Calculated properties

Within PBEsol, the (1 1 0) surface plane of fcc Cu (8.8 Å film) is found to have a near-Fermi-level density of states (DOS, window half-width ≈ 0.2 eV) of 0.288 states/eV per atom. Within PW91, the (0 1 0) surface plane of ordered W0.5Mo0.5 (Cmmm) (13.5 Å film) (remark: doubtful) is found to have a near-Fermi-level density of states (DOS, window half-width ≈ 0.2 eV) of 0.715 states/eV per atom. Within PBEsol, a (001)-oriented film of magnesium sulfide MgS (about 10 Å thick, with Mn for the outermost Mg) is found to have a near-Fermi-level density of states (DOS, window half-width ≈ 0.2 eV) of 0.108 states/eV per atom, a spin polarization P close to the Fermi level of -10.18 % and a largest on-site spin moment of 4.149 μB. Within PBE, the (1 0 0) surface plane of zirconium titanium niobium nitride Zr2Ti2NbN5 (C2/m) (9.1 Å film) is found to have a near-Fermi-level density of states (DOS, window half-width ≈ 0.2 eV) of 0.559 states/eV per atom.